Simulation summary

With r2SCAN, we obtain for an O atom (of a hydroxyl; neighbours Ga at 1.88 Å (which has 4 O), Zn at 2.09 Å (4 O), Zn at 2.12 Å (5 O); H at 0.976 Å; 0.98 Å from the defect) at interstitial H (charge +1; as a hydroxyl; nearest metals Ga at 2.3 Å, Zn at 2.6 Å, Zn at 2.7 Å, Ga at 2.9 Å and In at 3.1 Å) in reduced-density amorphous InGaZnO4 (ρ = 5.53 g cm⁻³) (remark: such values missed their lab check; a learned potential made the glass) a ¹⁷O quadrupolar coupling constant C_Q of -5.98 MHz and an asymmetry ηQ of the quadrupole coupling tensor of 0.73.